DFT results

In_n (n = 2) on O-precovered W(110) (½ ML O in threefold hollows, 2×1 periodicity), energetically best arrangement flat on the substrate by r2SCAN+rVV10 -> shortest In-In distance within the cluster 3.14 Å, shortest distance to a surface O atom 2.66 Å, net Bader charge on the cluster 0.73 e, net Hirshfeld spin moment on the cluster 0.0 μB, adhesion energy against the free cluster frozen in this shape (positive if bound) 4.24 eV
a 5-atom In cluster on bare Ge(100), with buckled dimers (p(2×2)), lowest heaped or upright form by r2SCAN+rVV10 -> shortest In-In distance within the cluster 2.87 Å, shortest distance to a surface Ge atom 2.70 Å, net Bader charge on the cluster 1.45 e, net Hirshfeld spin moment on the cluster 0.3 μB, adhesion energy against the free cluster frozen in this shape (positive if bound) 9.07 eV
adsorbed In3 cluster on an α-cristobalite SiO₂(101) slab with areal densities of 2.4 nm⁻² for OSi(CH3)3 and 2.4 nm⁻² for OH, energetically best arrangement flat on the substrate by r2SCAN+rVV10 (remark: the flat form isn't level) -> shortest In-In distance within the cluster 2.83 Å, shortest distance to a surface H atom 2.96 Å, net Bader charge on the cluster 0.10 e, net Hirshfeld spin moment on the cluster 0.9 μB, adhesion energy against the free cluster frozen in this shape (positive if bound) 0.40 eV
In_n cluster (n = 3) on a clean wurtzite ZnO(101̄0) slab, energetically best arrangement flat on the substrate by r2SCAN+rVV10 -> shortest In-In distance within the cluster 2.89 Å, shortest distance to a surface O atom 2.25 Å, net Bader charge on the cluster 1.19 e, net Hirshfeld spin moment on the cluster 0.5 μB, adhesion energy against the free cluster frozen in this shape (positive if bound) 4.76 eV